formula	case	method	remark	polar ejection angle θ of HfCl2O at the moment of escape [degrees]	lateral kinetic energy of HfCl2O as it clears the surface [eV]	kinetic part of the HfCl2O rovibrational energy at escape [eV]	slab kinetic energy at the moment of HfCl2O escape [eV]	largest slab-atom displacement at the moment the ejected HfCl2O comes clear [Å]
reconstructed clean m-HfO2(001) surface, subsequently with O exchanged for 2 Cl (5.7 per nm²)	recoil ejection of HfCl from the surface, single trajectory, 10.42 eV kick to the whole HfCl group along the outward normal (2 Hf-O and 3 Hf-Cl surface bonds, Hf 2.26 Å below the topmost atom), 1.06 nm² surface cell at 0 K	r2SCAN molecular dynamics	may be off, as the trajectory didn't conserve energy well	37	0.17	1.03	2.31	1.38